Calculated properties

crystal & space group & method & result \\
\hline
Sn$_2$(PO$_4$)Cl & Ama2 & DFT-r2SCAN & Cl quadrupolar coupling magnitude 4.91 MHz; highest zero-field quadrupole resonance frequency of the Cl nuclei 2.72 MHz \\
MnPd$_2$Ag & P4/mmm & DFT-r2SCAN & Pd quadrupolar coupling magnitude 74.3 MHz; highest zero-field quadrupole resonance frequency of the Pd nuclei 21.2 MHz; main component V$_{zz}$ of the EFG tensor at Ag -3.18 ×10²¹ V/m²; η of the EFG at Ag 0.00 \\
Cu2AuAl & Pmmn & DFT-r2SCAN & Al quadrupolar coupling magnitude 2.12 MHz; highest zero-field quadrupole resonance frequency of the Al nuclei 0.571 MHz \\
CuInV$_4$S$_8$ & I-4m2 & DFT-r2SCAN & In quadrupolar coupling magnitude 33.8 MHz; highest zero-field quadrupole resonance frequency of the In nuclei 5.63 MHz; main component V$_{zz}$ of the EFG tensor at V -3.47 ×10²¹ V/m²; η of the EFG at V 0.83; V quadrupolar coupling magnitude 4.36 MHz; highest zero-field quadrupole resonance frequency of the V nuclei 0.866 MHz \\
In$_2$AlSb$_3$ & I-4m2 & r2SCAN+rVV10 & Al quadrupolar coupling magnitude 1.97 MHz; highest zero-field quadrupole resonance frequency of the Al nuclei 0.592 MHz \\
HoRu4B4 & I41/acd & DFT-r2SCAN & B quadrupolar coupling magnitude 0.420 MHz; highest zero-field quadrupole resonance frequency of the B nuclei 0.232 MHz \\
ZnMnIn$_2$O$_6$ & R3 & r2SCAN+U & Mn quadrupolar coupling magnitude 0.446 MHz; highest zero-field quadrupole resonance frequency of the Mn nuclei 0.134 MHz \\
SrLaCoO4 & I4mm & r2SCAN+U & La quadrupolar coupling magnitude 42.0 MHz; highest zero-field quadrupole resonance frequency of the La nuclei 9.01 MHz; main component V$_{zz}$ of the EFG tensor at Co -0.58 ×10²¹ V/m²; η of the EFG at Co 0.00; Co quadrupolar coupling magnitude 5.85 MHz; highest zero-field quadrupole resonance frequency of the Co nuclei 1.25 MHz \\
LaCrZr$_2$N$_4$ & Cmcm & DFT-r2SCAN & Cr quadrupolar coupling magnitude 7.64 MHz; highest zero-field quadrupole resonance frequency of the Cr nuclei 4.32 MHz; main component V$_{zz}$ of the EFG tensor at Zr -3.53 ×10²¹ V/m²; η of the EFG at Zr 0.56; Zr quadrupolar coupling magnitude 15.0 MHz; highest zero-field quadrupole resonance frequency of the Zr nuclei 4.27 MHz \\
C14 Laves phase Mg$_2$Cu$_3$Si & - & DFT-r2SCAN & Cu quadrupolar coupling magnitude 18.7 MHz; highest zero-field quadrupole resonance frequency of the Cu nuclei 9.41 MHz; main component V$_{zz}$ of the EFG tensor at Si -2.00 ×10²¹ V/m²; η of the EFG at Si 0.00 \\
KSrPSe$_4$ & P2$_1$/m & r2SCAN+rVV10 & Sr quadrupolar coupling magnitude 23.4 MHz; highest zero-field quadrupole resonance frequency of the Sr nuclei 3.77 MHz; main component V$_{zz}$ of the EFG tensor at P 0.70 ×10²¹ V/m²; η of the EFG at P 0.80 \\
C$_{12}$H$_{17}$NO$_5$S & P-1 & r2SCAN+rVV10 & S quadrupolar coupling magnitude 2.57 MHz; highest zero-field quadrupole resonance frequency of the S nuclei 1.29 MHz \\
Mg2Rh5AlB2 & P4/mbm & DFT-r2SCAN & Al quadrupolar coupling magnitude 2.37 MHz; highest zero-field quadrupole resonance frequency of the Al nuclei 0.712 MHz; main component V$_{zz}$ of the EFG tensor at B 0.30 ×10²¹ V/m²; η of the EFG at B 0.14; B quadrupolar coupling magnitude 0.294 MHz; highest zero-field quadrupole resonance frequency of the B nuclei 0.147 MHz \\
Fr$_2$CdZn$_3$F$_{12}$ & R-3m & DFT-r2SCAN & Zn quadrupolar coupling magnitude 2.06 MHz; highest zero-field quadrupole resonance frequency of the Zn nuclei 0.609 MHz \\
K$_8$CaTe$_6$ & I-42m & r2SCAN+rVV10 & Ca quadrupolar coupling magnitude 2.46 MHz; highest zero-field quadrupole resonance frequency of the Ca nuclei 0.528 MHz \\
La$_2$NiIn$_8$ & P4/mmm & DFT-r2SCAN & Ni quadrupolar coupling magnitude 7.46 MHz; highest zero-field quadrupole resonance frequency of the Ni nuclei 3.73 MHz \\